Calculated properties

hybrid DFT (HSE06) run on V_O–N complex near the a-HfO2/a-InGa3Zn2O8 interface, 5.8 Å into the amorphous HfO2 from interface 1 (remark: one site in one model; this method missed its lab check) finished: Fermi contact coupling of 14N at the atom carrying the most spin, charge state +4 = 34.0 MHz
hybrid DFT (HSE06) run on an O vacancy with added N near the interface of amorphous Al2O3 on amorphous InGa3Zn2O8, 0.3 Å into the amorphous InGa3Zn2O8 from interface 1 (remark: one site in one model; this method missed its lab check) finished: Fermi contact coupling of 14N at the atom carrying the most spin, charge state +2 = 29.1 MHz